With rev-vdW-DF2//r2SCAN+rVV10, we obtain for HI adsorbed on β-Si3N4(0001) with 6.0 NH2 and 6.0 NH per nm² (coverage 0.67 per nm², reacted: split into I (unbound) and H (on N), 1 I-H bond opened) (remark: not checked against measurements; other products may be lower) a ΔE<sub>ads</sub>, reactive, from the gas phase (exothermic < 0) of -1.16 eV. Calculations on a regular Al-O bond near the interface of Al2O3 on GaN(0001) (1.6 Å into the amorphous Al2O3 from interface 1, the Ga face, (0001), of GaN against Al2O3, total charge 0, reaction: Al-O + H2O → Al-OH + H-O) with r²SCAN (remark: one path at one site in one model; the bonds that change differ from those named; a higher saddle may be missing; more than one step, with one saddle converged; not checked against measurements) yield an E<sub>a</sub> (forward) of 1.09 eV and a barrier height for the reverse reaction of 0.57 eV. Calculations on a Zn atom (bonded to 4 O; 3.54 Å from the defect) at interstitial H (charge -1; as H on metal; nearest metals In at 1.8 Å, Ga at 2.2 Å, Zn at 2.3 Å, In at 3.1 Å and In at 3.3 Å) in a-InGaZnO (In:Ga:Zn = 3:1:2) with HSE06 on r2SCAN geometries (remark: such values missed their lab check; a learned potential made the glass; usually not the lowest form at this charge) yield a C_Q(⁶⁷Zn) of -19.6 MHz. With r2SCAN with HSE06 band edges, we obtain for a substitutional Ta impurity at the In site (Ta<sub>In</sub>) in indium gallium zinc oxide (R3m, rhombohedral) (remark: a further charge may be stable) a most positive stable charge state of 2 e and a lowest value of q among the stable charge states of 0.00 e. Calculations on (Mg, Sn)-codoped w-AlN with Mg on 16.7% and Sn on 16.7% of cation sites (zero pressure, one Al<sub>32</sub>Mg<sub>8</sub>Sn<sub>8</sub>N<sub>48</sub> SQS) with DFT-LDA (remark: the same calculation in HSE06 missed its lab check) yield a calculated bandgap energy (counting any defect levels) of 1.56 eV. With ωB97M-V//r2SCAN+rVV10, we obtain for the reaction O-H* + Ru(tmm)(CO)3 → O-Ru(CO)3(tmm·H)* (Ru(tmm)(CO)3 = tricarbonyl(trimethylenemethane)ruthenium) at a full inhibitor layer of trimethoxy(propyl)silane (bound by Si(nPr)(OMe)3 + H* → SiC5H13O2* + CH4O; 2.3 per nm²), less one molecule per cell, on hydroxylated monoclinic ZrO2(-111), with 4.5 bridging OH per nm² (1.33 nm² cell) (remark: not checked against measurements; from a constrained structure, not a true saddle; the true top may be higher) a saddle-point energy relative to the isolated reactants of 0.23 eV, an activation barrier from the adsorbed state of 1.43 eV and a ΔE<sub>TS</sub>, inhibited minus uninhibited surface, each at its best site of -0.22 eV. With r2SCAN+rVV10, we obtain for a (10-10) slab in vacuum with 6 cation layers cleaved from bulk wurtzite ZnO (space group P6_3mc) (2×1 supercell, 5 H<sub>2</sub>O adsorbed on each surface per 34 Å² cell) (remark: not checked against measurements) a mean surface M–(μ_3-OH) distance of 2.02 Å, an avg. OH Bader charge (at the surface, bound to 3 cations) of -0.65 e, a mean net charge (Bader) on surface H<sub>2</sub>O with no bonded cation neighbours of 0.00 e, a mean H<sub>2</sub>O–cation bond distance for surface H<sub>2</sub>O with 1 cation neighbour of 1.98 Å and an average Bader charge on surface H<sub>2</sub>O species coordinated to 1 metal atom of 0.01 e. Calculations on an Ag substitutional (Ag<sub>Ir</sub>) in fcc iridium with GGA-PBEsol (remark: this method missed its lab check) yield a ΔE^f (hydrostatic, ΔV/V<sub>0</sub> = -1.5%) of 72 meV, a ΔE^f (hydrostatic, ΔV/V<sub>0</sub> = +1.5%) of -76 meV, an E<sub>f</sub>(ε) − E<sub>f</sub>(0) for biaxial strain ε = -2% in the (111) plane of 111 meV, an E<sub>f</sub>(ε) − E<sub>f</sub>(0) for biaxial strain ε = +2% in the (111) plane of -179 meV, a ΔE<sub>f</sub> at -1% strain under uniaxial stress along [100] of 18 meV and a ΔE<sub>f</sub> at +1% strain under uniaxial stress along [100] of -25 meV. With r²SCAN, we obtain for ordered Be-for-Ga substitution (1 per 8 Ga sites) in gallium(III) nitride (P6<sub>3</sub>mc, hexagonal) (hexagonal wurtzite, P3m1-symmetric Ga<sub>7</sub>BeN<sub>8</sub> cell with no net charge, stretched along [0001], free of lateral and shear stress) a d(Be–N) of the most stretched bond at tensile strain ε = 0% of 1.776 Å, a d(Be–N) of the most stretched bond at tensile strain ε = 1% of 1.791 Å, a d(Be–N) of the most stretched bond at tensile strain ε = 2.5% of 1.814 Å, a d(Be–N) of the most stretched bond at tensile strain ε = 5% of 1.861 Å, a d(Be–N) of the most stretched bond at tensile strain ε = 7.5% of 1.979 Å and a d(Be–N) of the most stretched bond at tensile strain ε = 8.8% of 2.111 Å. With r²SCAN, we obtain for near-interfacial O_i defect in an a-Al<sub>2</sub>O<sub>3</sub>/a-InGaZn<sub>4</sub>O<sub>7</sub> stack (2.5 Å into the amorphous InGaZn4O7 from interface 2, bonded to 3 In at charge 0, bonded to 3 In at charge -2, Fermi level at the VBM of amorphous InGaZn4O7, against O2 molecules) (remark: one site in one model; includes a wider rearrangement of the stack; not converged with the cell's size; not checked against measurements) a defect formation energy in charge state -2 of 2.52 eV. Calculations on the reaction Rh* + 2 Hacac(g) → Rh(acac)2(g) + H2(g) at the added Rh atom (originally bonded to 3 Rh) on Rh(111) slab with an adatom (1.55 nm^2 surface supercell) with rev-vdW-DF2//r2SCAN+rVV10 (remark: not checked against measurements; its electronic state is in doubt; r2SCAN+rVV10's magnetism here may be an artefact) yield an overall reaction energy, normalized per atom removed of 0.42 eV. Calculations on the TeOCl⁺ + Cl + 2e⁻ channel in electron ionization of gaseous TeOCl<sub>2</sub> with CCSD(T)//ωB97X-D3(BJ) (remark: not checked against measurements) yield a 0 K thermochemical limit for the reaction of 11.65 eV. With HSE06 (partly with r2SCAN force constants) + T-matrix and Boltzmann transport, we obtain for a substitutional Au impurity at the Mg site (Au<sub>Mg</sub>) in magnesia (Fm-3m, cubic) (q = -1, without phonon-carrier scattering) (remark: the same calculation in r2SCAN missed its lab check on dopants that give free carriers; the defect's scattering is probably a little low; may not be converged in the phonon mesh) a κ<sub>ph</sub> (T = 300 K, n<sub>def</sub> = 1 × 10¹⁷ cm⁻³) of 54.8 W/(m K), a lattice thermal conductivity at room temperature for a defect concentration of 1 × 10¹⁸ cm⁻³ of 54.4 W/(m K), a lattice thermal conductivity at room temperature for a defect concentration of 1 × 10¹⁹ cm⁻³ of 51.6 W/(m K), a 300 K lattice thermal conductivity at a defect density of 1E20 cm-3 of 37.5 W/(m K) and a phononic thermal conductivity at room temperature with 1 × 10²¹ defects per cubic centimetre of 13.6 W/(m K). With ωB97M-V//ωB97X-D3(BJ), we obtain for gaseous In(OAc) (name: (acetato)indium) (remark: not checked against measurements) an ionization energy without geometry relaxation of 8.99 eV, an adiabatic ionization energy (AIE) of 8.79 eV, a VEA of 0.12 eV, an electron affinity (adiabatic) of 0.19 eV and an anion vertical detachment energy of 0.37 eV. Calculations on Nb<sub>2</sub>Be<sub>17</sub> (R-3m, rhombohedral) (r2SCAN lattice parameters and atomic positions) with GGA-PBEsol yield a Sharvin conductance per unit area through the (0001) plane of 0.514 ×10¹⁵ S/m², a Sharvin conductance per unit area through the (10-10) plane of 0.481 ×10¹⁵ S/m², a Sharvin conductance per unit area through the (11-20) plane of 0.479 ×10¹⁵ S/m² and a Sharvin conductance per unit area through the (10-11) plane of 0.498 ×10¹⁵ S/m². With B2GP-PLYP-D3(BJ)//ωB97X-D3(BJ), we obtain for gaseous MoCl4(OEt) (name: tetrachloro(ethoxo)molybdenum) (remark: not checked against measurements) an ionization energy without geometry relaxation of 8.41 eV, a VEA of 2.84 eV, an electron affinity (adiabatic) of 3.40 eV and an anion vertical detachment energy of 3.63 eV.